{"compound": "amorphous MoO3 with 4.1 OH per nm² (a model of molybdenum's native oxide)", "system": "bis(ethylcyclopentadienyl)ruthenium adsorbed on a full inhibitor layer of bis(dimethylamino)dimethylsilane (bound by SiMe2(NMe2)2 + H* → SiC4H12N* + C2H7N; 2.0 per nm²), 1.46 nm² cell, gas at 10 Pa", "method": "transition-state theory on rev-vdW-DF2//r2SCAN+rVV10", "remark": "not checked against measurements; one patch of a glass that a learned potential made; with estimated vibrations", "log10(equilibrium coverage) of the molecularly adsorbed species at 250 °C, as a fraction of sites and with reactions neglected": -8.6}
{"compound": "clean Cu(111) surface", "system": "(1-ethyl-1,4-cyclohexadiene)(ethylbenzene)ruthenium adsorbed on a full inhibitor layer of pyridine (bound by pyridine → C5H4N* + ½ H2; 4.7 per nm²), lateral cell area 1.48 nm², under 10 Pa of gas", "method": "transition-state theory on optB88-vdW//r2SCAN+rVV10", "remark": "not checked against measurements; with estimated vibrations", "log10(equilibrium coverage) of the molecularly adsorbed species at 250 °C, as a fraction of sites and with reactions neglected": -7.3}
{"compound": "clean Mo(110) surface", "system": "triisobutylaluminium adsorbed on a full inhibitor layer of (dimethylamino)trimethylsilane (bound by SiMe3(NMe2) → SiC5H14N* + ½ H2; 2.0 per nm²), less one molecule per cell,, lateral cell area 1.54 nm², under 10 Pa of gas", "method": "transition-state theory on optB88-vdW//r2SCAN+rVV10", "remark": "not checked against measurements; with estimated vibrations", "log10(equilibrium coverage) of the molecularly adsorbed species at 250 °C, as a fraction of sites and with reactions neglected": 0.0}
{"compound": "a-SiO2 with a surface OH coverage of 4.1 per nm²", "system": "bis(1-dimethylamino-2-propoxo)copper adsorbed on a full inhibitor layer of (dimethylamino)trimethylsilane (bound by SiMe3(NMe2) + H* → SiC3H9* + C2H7N; 2.8 per nm²), less one molecule per cell,, lateral cell area 1.45 nm², under 10 Pa of gas", "method": "transition-state theory on optB88-vdW//r2SCAN+rVV10", "remark": "not checked against measurements; one patch of a glass that a learned potential made; the slab has a lower form; with estimated vibrations", "log10(equilibrium coverage) of the molecularly adsorbed species at 250 °C, as a fraction of sites and with reactions neglected": -2.2}
{"compound": "clean W(110) surface", "system": "bis(cyclopentadienyl)dimethylhafnium adsorbed on a full inhibitor layer of aniline (bound by aniline → C6H6N* + ½ H2; 2.7 per nm²), less one molecule per cell,, lateral cell area 1.48 nm², under 10 Pa of gas", "method": "transition-state theory on rev-vdW-DF2//r2SCAN+rVV10", "remark": "not checked against measurements; with estimated vibrations", "log10(equilibrium coverage) of the molecularly adsorbed species at 250 °C, as a fraction of sites and with reactions neglected": -5.8}
{"compound": "clean Co(0001) surface", "system": "H2 adsorbed on a full inhibitor layer of acetylacetone (enol) (bound by Hacac → C5H7O2* + ½ H2; 2.7 per nm²), lateral cell area 1.47 nm², under 10 Pa of gas", "method": "transition-state theory on optB88-vdW//r2SCAN+rVV10", "remark": "r2SCAN+rVV10 missed its lab check on layers' densities and losses", "log10(equilibrium coverage) of the molecularly adsorbed species at 250 °C, as a fraction of sites and with reactions neglected": -7.8}
{"compound": "hydroxylated w-ZnO(0001) with 5.6 bridging OH nm⁻²", "system": "HfCl4 adsorbed on a full inhibitor layer of aniline (bound by aniline + OH* → C6H6N* + H2O; 4.9 per nm²), less one molecule per cell,, lateral cell area 1.44 nm², under 10 Pa of gas", "method": "transition-state theory on HSE06-D3(BJ)//r2SCAN+rVV10", "remark": "not checked against measurements; the polar slab has an unscreened field; with estimated vibrations", "log10(equilibrium coverage) of the molecularly adsorbed species at 250 °C, as a fraction of sites and with reactions neglected": -6.6}
{"compound": "amorphous HfO2 with 6.7 OH per nm², carrying the product of Ru(chd)(CO)3 → Ru(chd)(CO)2* + CO", "system": "H2 adsorbed, 1.19 nm² cell, gas at 10 Pa", "method": "transition-state theory on optB88-vdW//r2SCAN+rVV10", "remark": "not checked against measurements; one patch of a glass that a learned potential made", "log10(equilibrium coverage) of the molecularly adsorbed species at 250 °C, as a fraction of sites and with reactions neglected": -7.6}
{"compound": "wurtzite-type CoO(0001) surface with a bridging OH coverage of 5.7 nm⁻² (model of the native oxide of Co)", "system": "MoO2Cl2 adsorbed on a full inhibitor layer of butanethiol (bound by BuSH + OH* → C4H9S* + H2O; 5.7 per nm²), less one molecule per cell,, lateral cell area 1.40 nm², under 10 Pa of gas", "method": "transition-state theory on HSE06-D3(BJ)//r2SCAN+rVV10", "remark": "not checked against measurements; it binds more strongly between the inhibitors; rates may be too high at low temperature; with estimated vibrations", "log10(equilibrium coverage) of the molecularly adsorbed species at 400 °C, as a fraction of sites and with reactions neglected": -10.0}
{"compound": "hydroxylated m-ZrO2(-111) with 4.5 × 10¹⁴ bridging OH/cm²", "system": "bis(acetylacetonato)dioxomolybdenum adsorbed, lateral cell area 1.33 nm², under 10 Pa of gas", "method": "transition-state theory on HSE06-D3(BJ)//r2SCAN+rVV10", "remark": "not checked against measurements; includes a rearrangement of the surface", "log10(equilibrium coverage) of the molecularly adsorbed species at 250 °C, as a fraction of sites and with reactions neglected": 0.0}
{"compound": "bare W-terminated (0001) surface of WC", "system": "MoO2Cl2 adsorbed, lateral cell area 0.88 nm², under 10 Pa of gas", "method": "transition-state theory on rev-vdW-DF2//r2SCAN+rVV10", "remark": "not checked against measurements; a bond of the adsorbed molecule is much longer than in the gas; a lower, reacted state exists; a structure isn't fully relaxed", "log10(equilibrium coverage) of the molecularly adsorbed species at 250 °C, as a fraction of sites and with reactions neglected": 0.0}
{"compound": "clean Pt(111) surface", "system": "MoO2Cl2 adsorbed on a full inhibitor layer of pyridine (bound by pyridine → C5H4N* + ½ H2; 4.2 per nm²), lateral cell area 1.67 nm², under 10 Pa of gas", "method": "transition-state theory on optB88-vdW//r2SCAN+rVV10", "remark": "not checked against measurements; the adsorbed precursor is ionized, so this holds only at about one per cell; with estimated vibrations", "log10(equilibrium coverage) of the molecularly adsorbed species at 400 °C, as a fraction of sites and with reactions neglected": -5.5}
{"compound": "pristine TiN(100)", "system": "bis(ethylcyclopentadienyl)ruthenium adsorbed on a full inhibitor layer of phenylphosphonic acid (bound by PhPO3H2 → PC6H6O3* + ½ H2; 4.5 per nm²), lateral cell area 1.78 nm², under 10 Pa of gas", "method": "transition-state theory on r2SCAN+rVV10", "remark": "not checked against measurements; its electronic state is in doubt; with estimated vibrations", "log10(equilibrium coverage) of the molecularly adsorbed species at 250 °C, as a fraction of sites and with reactions neglected": -8.1}
{"compound": "bare cubic TaN(100), distorted", "system": "HfCl4 adsorbed on a full inhibitor layer of 3-hexyne (bound by hexyne → C6H9* + ½ H2; 3.2 per nm²), less one molecule per cell,, 1.54 nm² cell, gas at 10 Pa", "method": "transition-state theory on rev-vdW-DF2//r2SCAN+rVV10", "remark": "not checked against measurements; it binds more strongly between the inhibitors; its electronic state is in doubt; the ideal slab's distortion is peculiar to this cell; with estimated vibrations", "log10(equilibrium coverage) of the molecularly adsorbed species at 250 °C, as a fraction of sites and with reactions neglected": -5.8}
{"compound": "amorphous Al2O3 bearing 7.2 fluorine atoms per square nanometer", "system": "bis(ethylcyclopentadienyl)ruthenium adsorbed, lateral cell area 1.11 nm², under 10 Pa of gas", "method": "transition-state theory on HSE06-D3(BJ)//r2SCAN+rVV10", "remark": "not checked against measurements; one patch of a glass that a learned potential made; the slab has a lower form", "log10(equilibrium coverage) of the molecularly adsorbed species at 250 °C, as a fraction of sites and with reactions neglected": -1.4}
{"compound": "bare Ru(0001)", "system": "RuO4 adsorbed on a full inhibitor layer of butanoic acid (bound by nPrCOOH → C4H7O2* + ½ H2; 6.3 per nm²), 1.57 nm² cell, gas at 10 Pa", "method": "transition-state theory on r2SCAN+rVV10", "remark": "not checked against measurements; it binds more strongly between the inhibitors; the adsorbed precursor is ionized, so this holds only at about one per cell; with estimated vibrations", "log10(equilibrium coverage) of the molecularly adsorbed species at 250 °C, as a fraction of sites and with reactions neglected": -4.1}
{"compound": "β-Si3N4(0001) terminated with 6.0 Cl/nm² and 6.0 NH/nm²", "system": "MoF6 adsorbed, lateral cell area 1.50 nm², under 10 Pa of gas", "method": "transition-state theory on rev-vdW-DF2//r2SCAN+rVV10", "remark": "not checked against measurements", "log10(equilibrium coverage) of the molecularly adsorbed species at 250 °C, as a fraction of sites and with reactions neglected": -10.2}
{"compound": "amorphous Ta2O5 with 4.7 OH per nm², carrying the product of O-H* + Ru(acac)2(CO)2 → O-Ru(acac)(CO)2* + Hacac", "system": "H2 adsorbed, lateral cell area 1.27 nm², under 10 Pa of gas", "method": "transition-state theory on optB88-vdW//r2SCAN+rVV10", "remark": "not checked against measurements; one patch of a glass that a learned potential made; the precursor's own reaction is doubtful; the reference surface relaxed to a lower form; the slab has a lower form", "log10(equilibrium coverage) of the molecularly adsorbed species at 250 °C, as a fraction of sites and with reactions neglected": -7.0}